Task: estimate the r2SCAN result for a neutral missing In atom (next to 9 In and 3 Mg) in Mg2In3 (R-3m, no. 166) (35-atom cell).
Answer: mean outward displacement of first-shell atoms from the defect site -0.080 Å and largest displacement of a host atom 0.158 Å